Compound  Space group  Case  Functional  Remark  Result
SnPt3SSe7  P3m1  neutral Pt vacancy defect (site 3 of 3), 48-atom simulation cell  HSE06+D3(BJ)  -  average DOS within approximately ±0.4 eV of the Fermi level 0.224 states/eV per atom
Ba2SrCr2O8  R3m  F atom occupying an O lattice site (site 1 of 4), substitution level 1/16  PBEsol  -  average DOS within approximately ±0.4 eV of the Fermi level 0.358 states/eV per atom; spin polarization near the Fermi level 98.68 %; total spin moment per cell 5 μ_B; max. atomic spin moment ms 1.412 μ_B
MoCu5  P4/mmm  Au atom occupying a Cu lattice site (site 2 of 3), substitution level 1/45  HISS  doubtful  average DOS within approximately ±0.4 eV of the Fermi level 0.374 states/eV per atom
D03 Cu3Al  -  Pd atom occupying an Al lattice site, 12.5% Pd-doped  TM  doubtful: the cell isn't fully relaxed  average DOS within approximately ±0.4 eV of the Fermi level 0.273 states/eV per atom
V3N2  R-3c  neutral N interstitial, 40-atom cell  vdW-DF-C09  -  average DOS within approximately ±0.4 eV of the Fermi level 0.709 states/eV per atom
Pt3Se4  I4_1/amd  Cu atom occupying a Pt lattice site (6-fold site), substitution level 1/12  GFN1-xTB (tight binding)  -  average DOS within approximately ±0.4 eV of the Fermi level 0.519 states/eV per atom
BaNb7O9  P4/mmm  -  OFR2  -  average DOS within approximately ±0.4 eV of the Fermi level 0.278 states/eV per atom
Ca2Au3Ga4Al  C222  -  r2SCAN  -  average DOS within approximately ±0.4 eV of the Fermi level 0.388 states/eV per atom
Sr2Pd  Pnma  (001) facet, d_slab = 4.8 Å  r2SCAN+SOC  -  average DOS within approximately ±0.4 eV of the Fermi level 0.728 states/eV per atom
Nb2GaC MAX phase  P63/mmc  Au substituting for Nb, 1 in 16  optB88-vdW  -  average DOS within approximately ±0.4 eV of the Fermi level 0.428 states/eV per atom
Ba2CaPt7B2  C2/m  neutral Ca-on-Pt antisite defect (13-fold site), 36-atom simulation cell  r2SCAN+SOC  -  average DOS within approximately ±0.4 eV of the Fermi level 0.290 states/eV per atom
AlB2-type vanadium diboride  -  -  PBEsol  -  average DOS within approximately ±0.4 eV of the Fermi level 0.386 states/eV per atom
Ni4CuIn  F-43m  neutral O interstitial, 24-atom cell  HSEsol  not the ground state; doubtful  average DOS within approximately ±0.4 eV of the Fermi level 0.539 states/eV per atom
Ti5NbCN5  P3m1  neutral C-on-N antisite (site 1 of 5), 48-atom cell  r2SCAN  doubtful: the k-mesh, or the interpolation on it, may be too coarse  average DOS within approximately ±0.4 eV of the Fermi level 0.357 states/eV per atom
Ag5Pb2O6  P-31m  neutral Ag vacancy defect (3-fold site), 26-atom simulation cell  r2SCAN  -  average DOS within approximately ±0.4 eV of the Fermi level 0.072 states/eV per atom
LaIr2PdAl4  R-3m  -  PBEsol  -  average DOS within approximately ±0.4 eV of the Fermi level 0.402 states/eV per atom
Mn2FeNi  Cm  -  PBEsol  -  average DOS within approximately ±0.4 eV of the Fermi level 1.421 states/eV per atom
Mg2ScZn  F-43m  -  LDA  -  average DOS within approximately ±0.4 eV of the Fermi level 0.443 states/eV per atom
CaCu2O3  Pmmn  -  HSE06  -  average DOS within approximately ±0.4 eV of the Fermi level 0.200 states/eV per atom
CrTi2NbN4  P2/m  -  PBEsol  -  average DOS within approximately ±0.4 eV of the Fermi level 0.569 states/eV per atom; spin polarization near the Fermi level 10.62 %; max. atomic spin moment ms 1.491 μ_B
MgNi3PdAg4  Imm2  -  BEEF-vdW  -  average DOS within approximately ±0.4 eV of the Fermi level 1.019 states/eV per atom; spin polarization near the Fermi level -27.24 %; max. atomic spin moment ms 0.271 μ_B; mixing enthalpy with respect to I4/mmm MgPd4Ag4 and I4/mmm MgNi4Ag4 10.75 meV atom⁻¹
TaPt12In3  P4/mmm  -  BEEF-vdW  -  average DOS within approximately ±0.4 eV of the Fermi level 0.520 states/eV per atom
CaYAuGe  F-43m  Al atom occupying a Ge lattice site, substitution level 1/8  HISS  -  average DOS within approximately ±0.4 eV of the Fermi level 0.230 states/eV per atom
Ti3Cu2Al  P4/mmm  -  PBEsol  -  average DOS within approximately ±0.4 eV of the Fermi level 1.042 states/eV per atom